HSE06-D3(BJ)//r2SCAN+rVV10 gives the reaction N-SiH2(NHtBu)* + NH2 → N-SiH2(NH2)* + NHtBu (ligand's substitution by a radical; following N-H* + SiH2(NHtBu)2 → N-SiH2(NHtBu)* + tBuNH2; the grafted Si is bonded to one NH of the surface) on (0001) surface of β-Si<sub>3</sub>N<sub>4</sub> covered by 6.0 NH<sub>2</sub> and 6.0 NH per nm² (A = 1.50 nm² per surface cell) (remark: not checked against measurements; the surface has already gained unpaired spins) an adsorption energy before reaction (negative if bound) of -0.27 eV.
r2SCAN+rVV10 predicts that the reaction C2H2(g) → C2H2* (addition to dangling bonds; one C atom bonds to each site) at two top atoms that face each other across a trough (bare Si and bare Si) on otherwise hydrogen-terminated Si(110) surface (A = 1.25 nm² per surface cell) (remark: not checked against measurements) has an adsorption energy before reaction (negative if bound) of -0.15 eV and an overall reaction energy, from the separated reactants to the product of -3.00 eV.
RPBE//r2SCAN+rVV10 predicts that the reaction O-Zr(C5H5)(NMe2)2* + H2O2 → O-Zr(C5H5)(NMe2)(OOH)* + HNMe2 (co-reactant's ligand exchange; following O-H* + ZrCp(NMe2)3 → O-Zr(C5H5)(NMe2)2* + HNMe2; the grafted Zr is bonded to one O of the surface) on α-cristobalite SiO<sub>2</sub>(101) surface with 4.9 single silanol groups/nm² (in-plane supercell area of 1.63 nm²) (remark: not checked against measurements) has a reactant adsorption energy (negative if bound) of 0.55 eV, a ΔE<sub>rxn</sub> (separated reactants → separated products) of -0.97 eV, an E(separated products) − E(separated reactants) at the best site found of -1.13 eV, a ΔE<sub>rxn</sub> from separated reactants to products still adsorbed on the surface of -0.49 eV and a desorption energy of the gaseous byproduct of -0.48 eV.
RPBE//r2SCAN+rVV10 gives the reaction O-H* + SiH3(NiPr2) → O-SiH3* + HNiPr2 (first ligand exchange) on hydroxylated hexagonal-phase La<sub>2</sub>O<sub>3</sub> (0001) (OH coverage = 10.0 nm⁻²) (A = 1.20 nm² per surface cell) (remark: not checked against measurements) an adsorption energy before reaction (negative if bound) of 0.30 eV, a ΔE<sub>rxn</sub> from the separated reactants to the separated products of -0.85 eV, a reaction energy to the adsorbed product state, referenced to the separated reactants, before desorption of -0.40 eV and a desorption energy E<sub>des</sub> (gaseous product) of -0.45 eV.
r2SCAN+rVV10 predicts that the ligand transfer F* + NbCl5 → Cl* + NbFCl4, which hands Cl to a top Al atom (originally bonded to 2 O and 2 F) on fluorinated α-Al<sub>2</sub>O<sub>3</sub> (0001) surface with an F coverage of 10.2 nm⁻² (surface area of 1.37 nm² per cell) (remark: not checked against measurements; the starting site has a lower form) has an adsorption energy before reaction (negative if bound) of -1.36 eV, a ΔE<sub>rxn</sub> (separated reactants → separated products) of -0.04 eV, a reaction energy to the adsorbed products, referenced to the separated reactants, excluding desorption of -1.36 eV and a desorption energy of the product molecule of 1.32 eV.
HSE06-D3(BJ)//r2SCAN+rVV10 with a CCSD(T) cluster correction predicts that the etch step (*Ge)2(*GeF)GeF + MeOH(g) → (*Ge)2(*GeF)Ge(OCH3) + HF(g) (MeOH replacing F) on (2×1) Ge(100) with one fluorine atom chemisorbed on each atom of the surface dimers (simulation cell of 1.28 nm²) (remark: not checked against measurements) has a reactant adsorption energy (negative if bound) of -0.67 eV, a ΔE (separated reactants → separated products) of -0.11 eV, an E(adsorbed products) − E(separated reactants) of -0.63 eV and a desorption energy E<sub>des</sub> of the volatile product of 0.52 eV.
r2SCAN+rVV10 gives the ligand transfer O* + CH3COCl → O-CO(CH3)* + Cl*, which hands Cl to a top Zn atom (originally bonded to 3 O) on adsorbate-free wurtzite ZnO(10-10) (surface area of 1.34 nm² per cell) (remark: not checked against measurements) an adsorption energy before reaction (negative if bound) of -1.02 eV, a reaction energy ΔE<sub>r</sub> from the isolated reactants to the product of -2.97 eV and a minimum ΔE<sub>rxn</sub> over the sites sampled (separated reactants → product) of -3.07 eV.
r2SCAN+rVV10 gives the reaction SiH3Cl(g) → SiH3* + Cl* (dissociative adsorption; SiH3 goes to the Ge atom and Cl to the Sn atom) at neighbouring atoms of two dimers in one row (bare Ge and bare Sn) on otherwise H-passivated Ge(001)-2×1 surface (A = 2.56 nm² per surface cell) (remark: not checked against measurements) an adsorption energy before reaction (negative if bound) of -0.47 eV and an overall reaction energy, from the separated reactants to the product of -1.67 eV.